clean Ru(0001) surface, surface Ru atom (bonded to 9 Ru, and to N of the adsorbate; level with the adsorbate-free surface's top heavy atom; one of 2 alike) beside the adsorbed product of the step SiMe3(NMe2) → SiMe3* + NMe2*, surface coverage 0.99 nm⁻² by r2SCAN on r2SCAN+rVV10 geometries (remark: the product may have lower forms) → ground-state Bader charge of Ru 0.14 e, final-state Bader charge of Ru, including the core-hole charge -0.16 e
a single Zr adatom on TiN(111), with a full layer of NH in the places of the next N by rev-vdW-DF2 (remark: the same calculation in r2SCAN+rVV10 missed its lab check on metal adatoms; the adatom is metastable, as it's lower once it enters or rearranges the surface; it has partly or wholly broken a bond of the surface; an idealized termination) → energy change on adsorbing an isolated atom on the surface (negative if bound) -7.219 eV
AuAl2 (Fm-3m), free-standing 0.64 nm thick (110) film, 3 atomic layers, 300 K, current along [1-10], by projection on atomic spheres by r2SCAN meta-GGA → ballistic conductance projected onto layer 1 from the top (Al + Au), normalized to the total 35.9 %, ballistic conductance projected onto layer 2 from the top (Al + Au), normalized to the total 28.2 %
rock salt Zn0.67Mg0.33O with La on 4.17% of the cation sites and compensating vacancies on 2.08% of the cation sites, stress-free, one quasi-random Zn29Mg16La2O48 cell by r2SCAN meta-GGA (remark: not checked against measurements) → a-axis lattice constant 4.304 Å
zinc-blende InP (F-43m), Cd on In's site next to Si on In's site, charge 0, Cs symmetry, local vibrational mode: the 4th highest of 8 found about its light atoms, mostly of atoms other than the defect's Si, in a phonon gap by r2SCAN meta-GGA (remark: its lab check passed, but had no case like this; further local modes may be missing) → harm. freq. 274 cm⁻¹
reaction CuI(g) + SiH$_{2}$Cl$_{2}$(g) → Cu(SiHCl$_{2}$)(g) + HI(g) by transition-state theory with Eckart tunneling on ωB97M-V//ωB97X-D3(BJ) (remark: not checked against measurements) → log10 of the fraction of collisions leading to reaction at 100 °C (high-pressure limit) -16.3, log10 of the fraction of collisions leading to reaction at 200 °C (high-pressure limit) -13.6, log10 of the fraction of collisions leading to reaction at 300 °C (high-pressure limit) -11.8, log10 of the fraction of collisions leading to reaction at 400 °C (high-pressure limit) -10.6
gaseous Te(OH)(OiPr), name: hydroxo(isopropoxo)tellurium by binary-encounter-Bethe (BEB) theory on G0W0 levels//ωB97X-D3(BJ) (remark: this method missed its lab check) → maximum total electron ionization cross section σ$_{max}$ 17.6 Å²
the product complex of the gas-phase ligand exchange Rh(CH2CHCH2)(CO)2 + SiCl(CH3)3 → RhCl(CO)2 + Si(CH2CHCH2)(CH3)3, singlet by ωB97X-D3(BJ) → Si-C bond distance (bond that forms during the reaction) 1.90 Å, silicon-carbon bond order from Mayer analysis for the bond that the reaction forms 0.99
quartz (SiO$_{2}$) (P3$_{2}$21, no. 154), C-K pair (C$_{O}$–K$_{i}$), charge 0, spin 1/2, about C1 symmetry, nucleus: Si with 3 O at 1.60 to 1.64 Å and 1 C at 1.84 Å, 1.84 Å from the atom with the most spin by HSE06 hybrid DFT → atomic spin population (Voronoi partitioning) 0.012 electrons, local s-channel spin population (PAW-sphere projection) -0.005 electrons, spin-up minus spin-down p occupation in the atom's PAW sphere -0.005 electrons, integrated d spin density inside the atomic PAW sphere 0.006 electrons
amorphous In-Ga-Zn-O (In:Ga:Zn = 5:1:6), O atom (bonded to 1 In and 2 Zn; 3.95 Å from the defect) at an O vacancy holding two H (charge 0; as one H on metal and a hydroxyl; the missing O was bonded to 2 In and 1 Ga; nearest metals Ga at 1.9 Å, In at 2.3 Å, In at 2.5 Å, Zn at 3.2 Å and Zn at 3.8 Å) by LAK on r2SCAN geometries (remark: such values missed their lab check; a learned potential made the glass; it may ionize in a larger cell; the sign means little, as η is near 1) → ¹⁷O quadrupolar coupling constant C_Q -3.72 MHz
amorphous In-Ga-Zn-O (In:Ga:Zn = 3:1:1), In atom (bonded to 4 O; to 5 O without the defect; 2.24 Å from the defect) at an O vacancy (charge 0; the missing O was bonded to 2 In and 1 Ga; nearest metals In at 1.6 Å, Ga at 1.7 Å, In at 2.2 Å, In at 3.1 Å and Zn at 3.5 Å) by LAK on r2SCAN geometries (remark: such values missed their lab check, which had only other elements; a learned potential made the glass) → ¹¹⁵In nuclear quadrupole coupling constant (C_Q) 277 MHz
monoclinic ZrO2 (P21/c), Te on O's site, charge +1, spin 1/2, on the O site with 3 Zr at a mean 2.09 Å, about C1 symmetry, nucleus: O with 3 Zr at 2.11 to 2.37 Å and 1 Te at 2.40 Å, 2.4 Å from the atom with the most spin by HSE06 hybrid DFT (remark: this charge is never the stable one) → spin-up minus spin-down p occupation in the atom's PAW sphere 0.132 electrons
fluorinated monoclinic HfO$_{2}$(001) surface with 7.6 bridging F atoms per nm², C atom (in C6H15O3Si; bonded to 3 H and C; one of 3 alike) of reacted Si(OEt)4 (split into C6H15O3Si (on Hf and O) and C2H5O (on Hf)), surface coverage 0.95 nm⁻² by HSE06 ΔSCF on r2SCAN+rVV10 geometries (remark: not checked against measurements; one of several forms of this termination; the surface is metastable, as it has a lower form; other products may be lower) → C 1s chemical shift with respect to C bonded to 3 H and C in tetraethoxysilane vapor 0.38 eV
C on O's site with added H near the interface of amorphous SiO2 on β-Ga2O3(-201), at a depth of 3.2 Å inside the β-Ga$_{2}$O$_{3}$, measured from interface 1 by HSE06 hybrid DFT (remark: one site in one model; one charge is only metastable; the passivant doesn't stay bonded at the defect; includes a wider rearrangement of the stack; an unsure charge correction; its depth differs with its charge; this method missed its lab check) → ε(+5/+4) − E$_{VBM}$(β-Ga$_{2}$O$_{3}$) 4.62 eV
V$_{2}$N (vanadium nitride) (P-31m, no. 162), vacancy-mediated migration of Sb, replacing vanadium, with a vanadium-site vacancy as its partner by PBEsol on r2SCAN geometries (remark: not checked against measurements; the host rearranges differently round the pair and the lone vacancy) → E$_{b}$(solute–vacancy), with E$_{b}$ > 0 for attraction 2.13 eV
Si$_{2}$H$_{6}$* → 2 SiH$_{3}$* step on the Ni/Si-terminated NiSi(111) surface at a precoverage of 1.7 CH$_{2}$CHCH$_{2}$ per nm², supercell area of 1.16 nm² by optB88-vdW//rev-vdW-DF2 (remark: the same calculation in rev-vdW-DF2 missed its lab check on clean surfaces' barriers; the saddle has no imaginary mode on a rigid slab; the surface itself rearranges; an earlier saddle may be higher) → reverse activation barrier from the separately adsorbed products 1.57 eV, TS energy vs. gas-phase reactant -0.34 eV
β-Si3N4(0001) with 6.0 F and 6.0 NH per nm², etch step (*N)SiF3 + H2O(g) → *NH + SiF3(OH)(g) (H2O breaking the last Si-N back bond; once the site has reacted with 2 HF), 1.50 nm² cell by r2SCAN+rVV10 (remark: one edge is a state of the slab's back) → calculated thin-slab energy gap before the reaction step, taking surface states into account 4.62 eV, calculated transition-state bandgap of the thin slab with surface states 4.61 eV, calculated band gap E$_{g}$ of the thin slab after reaction (surface states included, any gas-phase product removed) 4.61 eV
gas-phase silylation TaH3Cp2 + SiH4 → TaH3(SiH3)Cp + CpH by ωB97M-V//ωB97X-D3(BJ) → Eckart κ(T) for the highest transition state at T = 100 °C 1, Eckart κ(T) for the highest transition state at T = 200 °C 1, Eckart κ(T) for the highest transition state at T = 300 °C 1, Eckart κ(T) for the highest transition state at T = 400 °C 1
free-standing (110)-cut membrane of rutile-structured TiO$_{2}$ (P42/mnm) comprising 6 cationic layers, 2×1 supercell, non-passivated, 1 Sr_Ti and 1 V_O in each 38 Å² cell, dopants placed in the outermost cation layer by one-shot HSE06 on r2SCAN+rVV10 orbitals and geometries (remark: the same calculation in r2SCAN+rVV10 missed its lab check) → strontium segregation energy relative to the mid-slab position, negative values favorable -1.443 eV per Sr
beta-Ga$_{2}$O$_{3}$ (C2/m, no. 12), Ca-Li pair (Ca$_{Ga}$–Li$_{Ga}$), charge 0, spin 1/2, on the Ga site with 4 O at a mean 1.84 Å and the Ga site with 6 O at a mean 2.00 Å, about C1 symmetry, nucleus: Ga with 5 O at 1.87 to 2.04 Å, 3.95 Å from the atom with the most spin by HSE06 hybrid DFT (remark: the isotropic part lacks core polarization) → isotropic hf interaction constant a of ⁶⁹Ga -6.06 MHz, ⁶⁹Ga anisotropic hyperfine parameter b (A∥ = a + 2b) 0.48 MHz
amorphous In-Ga-Zn-O (In:Ga:Zn = 3:2:1), O atom (bonded to 1 In and 2 Ga; 2.43 Å from the defect) at an O vacancy holding two H (charge +2; as one H on metal and a hydroxyl; the missing O was bonded to 1 In, 1 Ga and 1 Zn; nearest metals Zn at 1.9 Å, Ga at 1.9 Å, In at 2.3 Å, Ga at 3.3 Å and In at 3.7 Å) by r2SCAN meta-GGA (remark: such values missed their lab check; a learned potential made the glass) → ¹⁷O quadrupolar coupling constant C_Q 5.76 MHz, asymmetry η$_{Q}$ of the quadrupole coupling tensor 0.68
H-transfer step from adsorbed CH$_{3}$CH$_{2}$CH$_{2}$C to the Ir(100) surface, CH$_{3}$CH$_{2}$CH$_{2}$C* → CH$_{3}$CH$_{2}$CHC* + H* by r2SCAN+rVV10//rev-vdW-DF2 (remark: not checked against measurements) → reaction energy for separately adsorbed reactants and products -0.18 eV
ZnO (zinc oxide), Pb on the Zn site, net spin moment: 0 μB for charge +2, 1 μB for charge +1 by HSE06 hybrid DFT (remark: such energies were too low in their lab check) → vertical emission energy for recombination of a conduction band electron with the defect in charge state +2 0.62 eV, vertical photoionization energy for electron emission from charge state +1 2.34 eV, vertical optical emission energy, defect to valence band, charge +1 before capture 0.20 eV, E$_{abs}$ for hole photoemission to the valence band from q = +2 (vertical) 1.93 eV
HfSiO$_{4}$ (I4$_{1}$/amd, no. 141), Al-La pair (Al$_{Si}$–La$_{Hf}$), charge -1, spin 1/2, about C1 symmetry, nucleus: Al with 4 O at 1.69 to 1.75 Å, part of the defect, 1.75 Å from the atom with the most spin by PBEsol on HSE06 geometries → ²⁷Al nuclear quadrupole coupling constant (NQCC) -10.8 MHz, atomic spin population (Voronoi partitioning) -0.006 electrons